DFT results

Crystal, Space group, System, Functional, Remark, Result
cubic Mo24Si7P, Im-3, isolated P solute atom, r2SCAN meta-GGA, -, impurity solution enthalpy -0.77 eV; dopant solution energy at the solubility limit 0.65 eV; impurity relaxation volume Ω_rel -1.2 Å^3; solute-vacancy binding energy 0.35 eV
tetragonal Ga24Nb7Sb, P4/mmm, isolated Sb solute atom, r2SCAN meta-GGA, with the Sb on Ga, impurity solution enthalpy 1.56 eV; dopant solution energy at the solubility limit 1.82 eV; impurity relaxation volume Ω_rel 8.9 Å^3; solute-vacancy binding energy 0.89 eV
orthorhombic CoNb15B16, Cmm2, isolated Co solute atom, r2SCAN meta-GGA, with the Co on B, impurity solution enthalpy 1.18 eV; dopant solution energy at the solubility limit 1.28 eV; impurity relaxation volume Ω_rel 6.9 Å^3; solute-vacancy binding energy 0.24 eV
W5SiB18, P3m1, dilute Si solute, r2SCAN meta-GGA, -, impurity solution enthalpy 2.75 eV; impurity relaxation volume Ω_rel -2.0 Å^3
tetragonal In23Sc8Sr, P4/mmm, isolated Sr solute atom, r2SCAN meta-GGA, with the Sr on Sc, impurity solution enthalpy -1.20 eV; dopant solution energy at the solubility limit 0.63 eV; impurity relaxation volume Ω_rel 18.3 Å^3; solute-vacancy binding energy -0.07 eV
monoclinic SnPd15B8, Cm, isolated Sn solute atom, r2SCAN meta-GGA, with the Sn on B, impurity solution enthalpy 1.61 eV; impurity relaxation volume Ω_rel 16.3 Å^3; solute-vacancy binding energy 0.52 eV
MnPt11Ge24, P2/m, dilute Mn solute, r2SCAN meta-GGA, -, impurity solution enthalpy 0.22 eV; dopant solution energy at the solubility limit 0.72 eV; impurity relaxation volume Ω_rel -0.7 Å^3; solute-vacancy binding energy 0.36 eV
monoclinic BiGa11Nb18, C2, isolated Bi solute atom, r2SCAN meta-GGA, -, impurity solution enthalpy 1.27 eV; dopant solution energy at the solubility limit 1.44 eV; impurity relaxation volume Ω_rel 11.2 Å^3; solute-vacancy binding energy 1.19 eV
cubic VTi15N16, Im-3m, isolated V solute atom, r2SCAN meta-GGA, -, impurity solution enthalpy -1.52 eV; dopant solution energy at the solubility limit 0.16 eV; impurity relaxation volume Ω_rel -0.8 Å^3; solute-vacancy binding energy -0.05 eV
orthorhombic GaHf24Ge15, Imm2, isolated Ga solute atom, r2SCAN meta-GGA, -, impurity solution enthalpy -0.60 eV; dopant solution energy at the solubility limit 0.10 eV; impurity relaxation volume Ω_rel 0.7 Å^3; solute-vacancy binding energy -0.33 eV
orthorhombic SnY15Si16, Cmm2, isolated Sn solute atom, r2SCAN meta-GGA, with the Sn on Si, impurity solution enthalpy -0.83 eV; dopant solution energy at the solubility limit 0.44 eV; impurity relaxation volume Ω_rel 11.6 Å^3; solute-vacancy binding energy 0.24 eV
monoclinic Ir16NiSi15, Cm, isolated Ni solute atom, r2SCAN meta-GGA, with the Ni on Ir, impurity solution enthalpy -0.68 eV; dopant solution energy at the solubility limit -0.13 eV; impurity relaxation volume Ω_rel -3.3 Å^3; solute-vacancy binding energy -0.30 eV
orthorhombic Y20Si11Bi, Amm2, isolated Bi solute atom, r2SCAN meta-GGA, -, impurity solution enthalpy -2.24 eV; dopant solution energy at the solubility limit 0.19 eV; impurity relaxation volume Ω_rel 11.4 Å^3; solute-vacancy binding energy 0.00 eV
hexagonal TiSc7B16, P6/mmm, isolated Ti solute atom, r2SCAN meta-GGA, -, impurity solution enthalpy -3.03 eV; dopant solution energy at the solubility limit 0.27 eV; impurity relaxation volume Ω_rel -4.8 Å^3
orthorhombic Sn7Ag24Pd, Imm2, isolated Pd solute atom, r2SCAN meta-GGA, with the Pd on Ag, impurity solution enthalpy -0.71 eV; dopant solution energy at the solubility limit 0.30 eV; impurity relaxation volume Ω_rel -4.4 Å^3; solute-vacancy binding energy 0.03 eV
monoclinic ordered PdSn0.0625Si0.9375, Cm, isolated Sn solute atom, r2SCAN meta-GGA, -, impurity solution enthalpy 0.52 eV; dopant solution energy at the solubility limit 0.52 eV; impurity relaxation volume Ω_rel 8.7 Å^3; solute-vacancy binding energy 0.24 eV